crystal, space group, theory, net magnetization [μ_B/atom]
CsRb2NpBr8, P2/m, r2SCAN+rVV10, 0.0